With optB88-vdW on rev-vdW-DF2 geometries, we obtain for an ordered monolayer of the phosphonic acid C12H27O3P (R-PO(OH)2 → RPO3H* + ½ H2, R = dodecyl) on clean θ-TaN(0001) (Ta-terminated) (areal density 3.84 nm⁻², 2-molecule supercell) (remark: not checked against measurements; the uncoated surface has a lower, rebuilt form; a head's P has sunk onto the metal, so it's no plain phosphonate; a packing with broken molecules is lower, so the layer may not last; a proton has passed between the heads, so the equation gives their average form) a reaction energy per molecule relative to the uncoated surface and gas-phase molecules (negative = favorable) of -4.73 eV. With harmonic transition-state theory on rev-vdW-DF2, we obtain for the reaction RhCl(CO)2* + H* → Rh(CO)2* + HCl* on Rh(111) (remark: this method missed its lab check on barriers; a ligand is bound by another atom than usual; no saddle, and the path may rise further) a log10 k_b (s⁻¹ per site, unit coverages) at 300 °C of 10.6. With r2SCAN on HSE06 geometries, we obtain for the complex formed by Mg replacing Zr and Y replacing Zr in baddeleyite (ZrO₂) (charge 0, spin 1/2, about C1 symmetry, nucleus: O with 1 O at 1.32 Å, 1 Mg at 2.30 Å and 1 Zr at 2.32 Å, with the most spin) (remark: the sign means little, as η is near 1) an e²qQ/h for ¹⁷O of 14.6 MHz. With PBEsol on rescaled r2SCAN geometries, we obtain for an additional F atom in a-W₄N (mean across simulation boxes, uncorrected for zero-point motion) (remark: not checked against measurements; a most stable site has a host atom moved to another place, and a lower one may have been missed; an unconverged hop may be higher; the glass itself settled at a site, which makes this unsure; a cell of the glass isn't fully settled; the settled glass's own saddles weren't calculated, which makes the barrier unsure; for H in metallic glasses such barriers are mostly above the measured ones; a learned potential made the glass) a diffusion activation energy of 2.48 eV.